Simulation summary

compound & space group & method & result \\
\hline
CaIrO3-type NaZnF$_{3}$ & - & DFT (r2SCAN) & calculated density 4.28 g/cm3; decomposition energy (negative if stable) 13 meV/atom; energy of cohesion 3.79 eV per atom \\
NaAgPdCl$_{6}$ & P312 & DFT (r2SCAN) & volume per atom 22 Å³ per atom \\